Simulation summary

Q: What does GW (G0W0@PBE) give for KO3Ta (Pm-3m, no. 221) (+2.4% uniaxial strain along [001])?
A: The calculated band gap is 3.31 eV.
Measurements on unstrained KO3Ta (Pm-3m) find a band gap of 3.4 eV.

Q: What does HISS give for WTi4C5 (P-6m2)?
A: The calculated band gap is 0.00 eV.

Q: What does HSE give for MoO8Sr2W (I-4, no. 82)?
A: The calculated band gap is 5.63 eV.

Q: What does HSE12s+SOC give for CuHfPdSn2 (I-4m2, no. 119)?
A: The calculated band gap is 0.00 eV.

Task: estimate the HISS result for Cl3Cu (C2/m, no. 12) (-3.6% uniaxial strain along [001]).
Answer: calculated band gap 1.93 eV

Q: What does HSE give for AlCaNi3Zn (P2/m, no. 10) (-1.5% uniaxial strain along [100], other dimensions held)?
A: The calculated band gap is 0.00 eV.

Q: What does r²SCAN give for Sc3MoRu4 (P4/mmm)?
A: The calculated band gap is 0.00 eV.

Q: What does revTPSS give for NiPtSe4 (C2/m, no. 12) (on the lattice of PtNiS4)?
A: The calculated band gap is 0.00 eV.